Simulation summary

Calculations on a tungsten-on-indium substitution complexed with the indium vacancy in IGZO (P2/m) (Ga and Zn ordered in rows, charge -1, spin 1/2, on the In site with 6 O at a mean 2.19 Å and the In site with 6 O at a mean 2.19 Å, about C1 symmetry, nucleus: Zn with 4 O at 1.96 to 2.03 Å, 3.58 Å from the atom with the most spin) with DD-PBE0 on HSE06 geometries (remark: sensitive to the k-mesh) yield a ⁶⁷Zn quadrupolar coupling constant C_Q of 8.56 MHz and an atomic spin population (Voronoi partitioning) of 0.002 electrons.
Calculations on a silver-on-zinc substitution complexed with a magnesium-on-zinc substitution in wurtzite zinc oxide (P6_3mc) (charge +1, spin 1, about C1 symmetry, nucleus: Zn with 4 O at 1.95 to 2.01 Å, 3.41 Å from the atom with the most spin) with r2SCAN on HSE06 geometries yield a ⁶⁷Zn quadrupolar coupling constant C_Q of 8.93 MHz and an atomic spin population (Voronoi partitioning) of 0.009 electrons.